DFT results

* reaction Ru(C6H6)(chd)* → Ru(cyclo[CCHCHCHCHCH])(chd)* + H* on Ru(10-15) precovered with 11.8 H per nm², 1.69 nm² cell, chd: 1,3-cyclohexadiene: harmonic transition-state theory on r2SCAN+rVV10//rev-vdW-DF2 (remark: the same calculation in rev-vdW-DF2 missed its lab check on clean surfaces' barriers; may be too fast, as any rise to the separated fragments isn't counted) log10 of the reaction probability per collision from the gas (300 °C, if the layer doesn't block it) 0.0